DFT results

compound & system & functional & remark & result \\
\hline
shorted FeCAP made of (111)-oriented Pca21 Hf₀.₅Zr₀.₅O₂ and Ru(0001) electrodes & 6 cation planes thick, ordered alloy, hcp Ru strained to fit the film, abrupt single-domain model, polarization counted from cubic fluorite, with 1/2 O removed and 1/2 F added for each outermost cation at its top interface, polarized away from the top interface, at the interface that the polarization points away from & r²SCAN+rVV10 & not checked against measurements & distance between the film's outermost cation plane and the first electrode plane 2.93 Å; electrode rumpling (first atomic layer) 0.17 Å; Bader charge summed over the near half of the electrode, per interface area -0.35 e/nm²; average Bader charge of the film's outermost F atoms -0.80 e; average Bader charge of the film's outermost O atoms -1.26 e; largest outward offset of the film's F from its terminal cation layer 0.97 Å \\
shorted FeCAP made of (001)-oriented Pca21 Hf₀.₅Zr₀.₅O₂ and Pd(111) electrodes & 8 cation planes thick, ordered alloy, fcc Pd strained to fit the film, abrupt single-domain model, polarization counted from cubic fluorite, at the interface that the polarization points away from & r²SCAN+rVV10 & not checked against measurements; the electrode is strained by up to 5.4% & distance between the film's outermost cation plane and the first electrode plane 2.86 Å; electrode rumpling (first atomic layer) 0.06 Å; Bader charge summed over the near half of the electrode, per interface area 1.60 e/nm²; average Bader charge of the film's outermost O atoms -1.14 e; largest outward offset of the film's O from its terminal cation layer 1.24 Å \\